Computed values

NpPuS3 in Pnma
functional: DFT-r2SCAN
saturation magnetisation μ_0M_s: 0.91 T
spin polarization P at the Fermi energy: 100 %